First-principles data

Calculations on a neutral Al vacancy (V_Al) (site 1 of 2) in Al2MgSe4 (I-4) (35-atom cell) with TASK yield a total spin moment m_s of the cell of 0.995 μB and a highest spin magnetic moment among all atomic sites of 0.284 μB. With DFT-r2SCAN, we obtain for ZnTiMg (P4/nmm) a mean atomic volume of 17.5 Å³/atom.